Ti2PtPdSi2 (Pmn21, No. 31), uniaxial strain ε = -1.2% along [001] by r2SCAN → first-shell Ti bond distance (max.) 3.369 Å, ⟨ε⊥⟩ 0.368 %